Simulation summary

LAK on r²SCAN geometries run on InGaZnO4 (amorphous), Zn atom (with a share of the trapped electrons; neighbours O at 2.02, 2.05 and 2.09 Å; nearest metal Ga at 2.38 Å; 1.51 Å from the defect) at an O vacancy (charge 0; the missing O was bonded to 1 In, 1 Ga and 2 Zn; nearest metals Zn at 1.5 Å, Ga at 2.0 Å, Zn at 2.3 Å, In at 2.9 Å and Ga at 3.3 Å) (remark: such values missed their lab check; a learned potential made the glass; the sign means little, as η is near 1) finished: electric quadrupole interaction constant C_Q(⁶⁷Zn) = 20.5 MHz, η (EFG) = 0.88